Simulation summary

Task: estimate the r2SCAN result for Cd3Sn3S4Se2 [P3m1].
Answer: atomic volume 23.2 Å³/atom

Q: What does evGW@r²SCAN give for Ga2Al2P3Sb [R3m] (shear strain of +4.5% between the [0001] and [1-100] directions)?
A: The calculated minimum direct band gap is 1.352 eV.

Q: What does r2SCAN give for RuIrGa2 [P4/mmm] (remark: doubtful)?
A: The mean Fermi velocity ⟨v_F⟩ is 7.018 10⁵ m/s.

Q: What does TASK give for SnHg4Se2Te3 [R3m]?
A: The calculated E_g is 0.00 eV.

Task: estimate the r²SCAN+rVV10 result for InAlSSe [Pm] (remark: doubtful: it includes the strain energy of another functional's geometry).
Answer: E_form -0.79 eV/atom

Q: What does SevenNet-l3i5 (machine-learned potential) give for Pb3CdTe3S [Pmmm]?
A: The bulk modulus K is 42 GPa.

Q: What does TASK give for half-Heusler NbFeBi?
A: The calculated E_g is 0.98 eV.

Task: estimate the LDA result for MgYAu2Cd2 [P-3m1] (remark: without LO-TO splitting).
Answer: highest Γ-point phonon frequency 265 cm^-1

Q: What does PET-MAD-S 1.6 (machine-learned potential) give for Mo4ZnInC2 [P-6m2]?
A: The bulk modulus K is 170 GPa.

Task: estimate the HSE06 result for LaSn2Sb [P4/mmm].
Answer: elastic stiffness coefficient c33 67.10 GPa, elastic stiffness coefficient c44 29.41 GPa, Poisson's ratio (Hill) 0.329, isotropic aggregate V_P 3.470 km/s, transverse sound velocity v_t of the polycrystalline aggregate 1.750 km/s and Debye temperature Θ_D from the average sound velocity 193.5 K

Q: What does HISS give for zinc orthotitanate [Imma]?
A: The calculated minimum direct band gap is 4.274 eV.
As measured, Zn2TiO4 (cubic inverse spinel, Fd-3m) has an optical gap of 3.56 eV (direct Tauc plot, phase assigned within multiphase powder, diffuse reflectance Tauc plot).

Task: estimate the PET-OMat-S (machine-learned potential) result for MoNi2Cu [P4/mmm].
Answer: E_form -0.01 eV/atom

Q: What does PET-OMat-S (machine-learned potential) give for Mg3Ag2Zn [Cmmm]?
A: The G_H is 25.13 GPa, the VRH Young's modulus is 65.69 GPa, the Poisson's ratio (Hill) is 0.307, the isotropic aggregate V_P is 4.103 km/s, the transverse sound velocity v_t of the polycrystalline aggregate is 2.166 km/s and the Debye temperature Θ_D from the average sound velocity is 273.6 K.

Q: What does HSE06 give for K3RbAg2Bi2 [Pm]?
A: The calculated E_g is 1.24 eV.

Task: estimate the MACE-MPA-0 (machine-learned potential) result for HfZrRu2Sb2 [P-4m2].
Answer: E_form -0.57 eV/atom

Task: estimate the rVV10 result for SnPb3Cl4I4 [P1] (remark: doubtful: it relaxed to a cell whose proportions differ from the given one's by over 8%).
Answer: directionally averaged hole effective mass (harmonic mean) 1.515 m₀, G_H 5.54 GPa, VRH Young's modulus 15.31 GPa, maximum zone-centre vibrational frequency of the computational cell 182.7 cm^-1, E_mix (ref. PbClI and SnClI, both C2/m) 0.233 meV/atom and Poisson's ratio (Hill) 0.382